{"formula": "W2LuTlO8", "sg": "P-3m1", "xc": "r²SCAN+rVV10", "net magnetic moment μ [μ_B/atom]": 0.00}
{"formula": "BiAgCs2I6", "sg": "I4/m", "xc": "r²SCAN+rVV10", "V/N [Å^3/atom]": 42.8}
{"formula": "Hf2ZrHgB4", "sg": "P-6m2", "xc": "phonons alone in r²SCAN, at 300 K", "electron mean free path λ at 300 K (r2SCAN) [nm]": 19.7}
{"formula": "ordered InTe0.5Se0.5", "sg": "R-3m", "xc": "DFT (r2SCAN)", "lowest principal plasma energy [eV]": 6.20, "flat-surface absorptance averaged over the solar spectrum [%]": 40, "plasmonic figure of merit −ε′/ε″ at 633 nm": 0.00, "reflectance at 633 nm [%]": 22}
{"formula": "UBa2O2Br2F4", "sg": "I4/mmm", "xc": "hybrid DFT (HSE06)", "calculated energy band gap [eV]": 3.78}
{"formula": "KNbS2", "sg": "P63/mmc", "xc": "r²SCAN+rVV10", "net magnetic moment μ [μ_B/atom]": 0.00}
{"formula": "Tl4V2O7·2H2O", "sg": "P-1", "xc": "r²SCAN+rVV10", "calculated direct gap E_g^dir [eV]": 3.08}
{"formula": "ThRaN2", "sg": "P63/mmc", "case": "temperature: 300", "xc": "DFT-PBEsol", "τ_4ph⁻¹/τ_tot⁻¹ of heat-carrying modes (300 K, BTE, PBEsol) [%]": 9, "MFP above which phonons contribute half of κ_L at 300 K from the Boltzmann transport equation with PBEsol [nm]": 9.7}
{"formula": "Ta15HfO35", "sg": "Pm", "xc": "DFT (r2SCAN)", "V/N [Å^3/atom]": 13.8}
{"formula": "SnSrS2", "sg": "Pm", "xc": "vdW-DF3-opt2", "net magnetic moment μ [μ_B/atom]": 0.00}
{"formula": "GaTeI", "sg": "Pna21", "case": "gap: own, wavelength: 589, thickness: 500", "xc": "DFT (r2SCAN)", "calculated absorption onset relative to the band gap [eV]": 0.17, "calculated E_P at the smallest direct gap [eV]": 0.27, "real refractive index (589 nm)": 2.96, "optical anisotropy Δn (589 nm)": 0.404}
{"formula": "SrIn6", "sg": "P4/nbm", "xc": "r²SCAN, from the optical spectrum", "plasma frequency of the Drude term [eV]": 3.77}